Compound  Space group  Theory  Calculated band-gap energy [eV]
Mn1 O3 Zr1  R-3  r²SCAN+U  3.63